{"compound": "americium(III) oxychloride (AmOCl)", "space_group": "P4/nmm", "method": "TM", "remark": "doubtful", "calculated band gap Eg [eV]": 0.00}
{"compound": "CaLaCu₂Si₂Ge₂", "space_group": "Cm", "system": "superlattice with 2/2 periodicity", "method": "r²SCAN", "heat of formation [eV atom⁻¹]": -0.54}
{"compound": "Cs₂NiRhS₄", "space_group": "P2/m", "system": "superlattice with 1/1 periodicity", "method": "r²SCAN+rVV10", "density of electronic states g(E) within roughly 0.4 eV on either side of the Fermi level [states/eV per atom]": 0.267, "spin polarization around the Fermi energy [%]": 84.53, "largest on-site spin moment [Bohr magnetons]": 0.978}
{"compound": "ZrTiTe2", "space_group": "P-6m2", "system": "1 + 1 superlattice", "method": "PBEsol", "heat of formation [eV atom⁻¹]": -0.85}
{"compound": "Ta4ReWMnCr", "space_group": "Pm", "system": "2 + 2 superlattice", "method": "PBEsol", "heat of formation [eV atom⁻¹]": -0.19}
{"compound": "SrH2S2", "system": "sheet, two layers, parallel, H over Sr", "method": "HSE12s", "calculated band gap Eg [eV]": 4.86}
{"compound": "CaMgNbN₃", "space_group": "C2", "method": "MS-B86bl", "remark": "doubtful: it includes the strain energy of another functional's geometry", "heat of formation [eV atom⁻¹]": -0.94}
{"compound": "V₂RuPt", "space_group": "Pmmm", "system": "superlattice with 3/3 periodicity", "method": "SevenNet-l3i5 (machine-learned potential)", "V/N [Å³ per atom]": 14.0}